Calculations on a Si atom (bonded to 3 O at 1.62 to 1.64 Å and 1 Si at 2.31 Å; 1.3 Å into the amorphous SiO2 from the interface) in a stack of Si(111) with an overlayer of SiO<sub>2</sub> (model 2) with PBEsol ΔSCF on HSE06 geometries (remark: atoms' shifts narrowly missed their lab check; one small model of the interface; the frozen core made Si's shifts 12% too large in test molecules; includes this model's interface dipole) yield a core-level shift (CLS) of Si 2p from its mean binding energy at interior sites of the silicon layer of 2.58 eV, an initial-state Si 2p CLS (vs. Si interior average) of 1.29 eV and a final-state contribution to the Si 2p core-level shift relative to the mean line inside the silicon of 1.29 eV.
With PBEsol ΔSCF on r2SCAN geometries, we obtain for a nearest-neighbor Si<sub>C</sub>–F<sub>i</sub> pair in 4H-SiC [P6<sub>3</sub>mc] (4H polytype, charge -1, on the C site with 4 Si at 1.88 to 1.90 Å, atom: Si with 4 Si at 2.12 to 2.18 Å and 1 F at 2.23 Å, part of the defect) (remark: such values missed their lab check; the frozen core may make Si's shifts 10 to 20% too large) a Si 2p core-level shift with respect to the site-averaged pristine bulk value of -3.22 eV.
With PBEsol ΔSCF on HSE06 geometries, we obtain for a Si atom (bonded to 2 O at 1.64 Å and 2 C at 1.88 to 1.91 Å; bonded to the added C; 1.2 Å into the amorphous SiO2 from the interface at the C face (000-1) of 4H-SiC) at interstitial C (charge 0; 2.2 Å into the amorphous SiO2 from the interface at the C face (000-1) of 4H-SiC) in a stack of SiO<sub>2</sub> on the {0001} faces of 4H-SiC (remark: atoms' shifts narrowly missed their lab check; one small model of the interface; atoms move off their sites; the frozen core made Si's shifts 12% too large in test molecules; includes this model's interface dipole) a Si 2p CLS vs. the mean BE inside defect-free 4H-SiC of 1.10 eV, an initial-state contribution to the Si 2p core-level shift relative to the mean line position inside defect-free 4H-SiC of 0.51 eV and a screening term in ΔE<sub>B</sub>(Si 2p), with the mean line inside the defect-free 4H-SiC taken as zero of 0.59 eV.
Calculations on a Si atom (bonded to 3 O at 1.61 to 1.66 Å and 1 Si at 2.51 Å; 1.2 Å from the defect's centre; 2.4 Å into the amorphous SiO2 from the Si/SiO2 interface at the channel's upper face) at an O vacancy (charge 0; 2.2 Å into the amorphous SiO2 from the Si/SiO2 interface at the channel's upper face) in a stack of HfO<sub>2</sub>/SiO<sub>2</sub>/Si(001) with r2SCAN ΔSCF on HSE06 geometries (remark: atoms' shifts narrowly missed their lab check; one small model of the interface; the frozen core made Si's shifts 12% too large in test molecules) yield a Si 2p core-level shift relative to the same atom in the defect-free structure of -0.74 eV.
With PBEsol ΔSCF on HSE06 geometries, we obtain for a Si atom (bonded to 1 O at 1.61 Å, 1 N at 2.02 Å and 2 Si at 2.39 to 2.54 Å; 3.9 Å from the defect's centre; 0.5 Å into the amorphous Si4O5N2 from the interface) at a Si vacancy (charge 0; 1.8 Å into the Si from the interface) in a stack of Si<sub>4</sub>O<sub>5</sub>N<sub>2</sub>-on-silicon system with (001) substrate orientation (remark: atoms' shifts narrowly missed their lab check; one small model of the interface; atoms move off their sites; the frozen core made Si's shifts 12% too large in test molecules; includes this model's interface dipole) a BE(Si 2p) − mean BE(Si 2p inside defect-free Si) of 2.23 eV, an initial-state contribution to the Si 2p core-level shift relative to the mean line position inside the defect-free Si of 1.78 eV and a screening contribution to the Si 2p binding-energy shift with respect to the average inside the silicon without the defect of 0.45 eV.
With r2SCAN ΔSCF on HSE06 geometries, we obtain for a Si atom (bonded to 4 O at 1.62 to 1.65 Å; 4.6 Å from the defect's centre; 0.6 Å into the amorphous SiO2 from the interface) at interstitial H (charge +1; 1.5 Å into the amorphous SiO2 from the interface) in a stack of monoclinic HfO<sub>2</sub>(001)/amorphous SiO<sub>2</sub> stack (remark: atoms' shifts narrowly missed their lab check; one small model of the interface; the frozen core made Si's shifts 12% too large in test molecules) a Si 2p chemical shift from the average binding energy in the bulk-like region of the amorphous SiO<sub>2</sub> in the absence of the defect of -0.27 eV.
With HSE06 ΔSCF on r2SCAN geometries, we obtain for the Mg<sub>Si</sub> defect in Si (charge -2, atom: Si with 3 Si at 2.32 Å and 1 Mg at 2.50 Å, 2.5 Å from the defect) (remark: such values missed their lab check; one k-point can split like atoms by about 0.3 eV; the frozen core may make Si's shifts 10 to 20% too large) a Si 2p binding energy shift with respect to the pristine bulk of -1.59 eV.
Calculations on a nearest-neighbor O<sub>i</sub>–O<sub>i</sub> pair in quartz (SiO<sub>2</sub>) [P3<sub>2</sub>21] (charge -2, atom: Si with 5 O at 1.67 to 1.76 Å, 1.5 Å from the defect) with PBEsol ΔSCF on r2SCAN geometries (remark: such values missed their lab check; the frozen core may make Si's shifts 10 to 20% too large) yield a Si 2p binding energy shift with respect to the pristine bulk of -2.56 eV.
Calculations on the Sn<sub>Si</sub> defect in sinoite (Si<sub>2</sub>N<sub>2</sub>O) (charge 0, atom: Si with 1 O at 1.62 Å and 3 N at 1.72 to 1.73 Å, 3.2 Å from the defect) with r2SCAN ΔSCF (remark: such values missed their lab check; the frozen core may make Si's shifts 10 to 20% too large) yield a Si 2p binding energy shift with respect to the pristine bulk of -0.27 eV, an initial-state contribution to the Si 2p core-level shift relative to the perfect crystal of -0.22 eV and a final-state contribution to the Si 2p core-level shift relative to the perfect crystal of -0.05 eV.
With r2SCAN ΔSCF, we obtain for interstitial O in zinc-blende SiGe [F-43m] (an ordered alloy, charge 0, atom: Si with 1 O at 1.61 Å and 3 Ge at 2.37 to 2.38 Å, 1.6 Å from the defect) (remark: such values missed their lab check; one k-point can split like atoms by about 0.3 eV; the frozen core may make Si's shifts 10 to 20% too large) a Si 2p binding energy shift with respect to the pristine bulk of 0.36 eV, an initial-state contribution to the Si 2p core-level shift relative to the perfect crystal of 0.02 eV and a final-state contribution to the Si 2p core-level shift relative to the perfect crystal of 0.34 eV.